Crystal & Symmetry & System & Functional & Remark & Result \\
\hline
4H-SiC & P63mc & P on C's site next to a vacancy of C, 4H polytype, charge +2, spin 1/2, on the quasi-cubic site of C and the quasi-cubic site of C, about C1 symmetry, nucleus: Si with 3 C at 1.84 to 1.88 Å, 3.23 Å from the atom with the most spin & DD-PBE0 on HSE06 geometries & - & spin density integrated over the atom's Voronoi cell 0.177 electrons \\
Si & - & $\mathrm{F_{i}}$–$\mathrm{Pt_{Si}}$, charge 0, spin 1/2, about Cs symmetry, nucleus: Si with 4 Si at 2.36 Å, 5.93 Å from the atom with the most spin, mean of 2 alike & hybrid DFT (HSE06) & sensitive to the k-mesh & spin density integrated over the atom's Voronoi cell 0.033 electrons; spin-up minus spin-down s occupation in the atom's PAW sphere 0.003 electrons; integrated p spin density inside the atomic PAW sphere 0.012 electrons; d-orbital spin population in the atom's PAW sphere 0.001 electrons \\